Q: What does r²SCAN+U+rVV10 give for CrSnSeO4 (space group P-1)?
A: The computed minimum direct energy gap is 2.07 eV.

Q: What does HSE give for MgAl6As4Te4 (space group F-43m)?
A: The computed minimum direct energy gap is 2.35 eV, the computed fundamental gap including spin–orbit effects is 2.11 eV, the ρ is 4.10 g/cm³ and the energy relative to competing phases is 60 meV atom⁻¹.

Task: estimate the HSE result for LiCrS2 (space group P63mc).
Answer: computed minimum direct energy gap 2.69 eV

Task: estimate the r²SCAN result for InMoO3 (space group P-1).
Answer: computed minimum direct energy gap 1.11 eV

Q: What does HSE give for Mn2CrS3 (space group Ibam)?
A: The computed minimum direct energy gap is 3.02 eV.

Task: estimate the HSE result for Sb2B3N3TeBr (space group P321).
Answer: computed minimum direct energy gap 1.02 eV and computed fundamental gap including spin–orbit effects 0.74 eV

Q: What does HSE give for Ba(BF4)2 (space group Fddd)?
A: The computed minimum direct energy gap is 10.29 eV.

Q: What does r²SCAN+U give for Co2GaF7 (space group P63/mmc)?
A: The computed minimum direct energy gap is 3.92 eV.

Q: What does HSE give for Cs2InBi (space group I41cd)?
A: The computed minimum direct energy gap is 0.90 eV.

Task: estimate the r²SCAN result for MgB12H12 (space group R-3).
Answer: computed minimum direct energy gap 5.55 eV

Q: What does HSE give for BaSO4 (space group P4/nmm)?
A: The computed minimum direct energy gap is 6.51 eV.

Task: estimate the HSE result for TiRuO4 (space group I41/a).
Answer: computed minimum direct energy gap 1.83 eV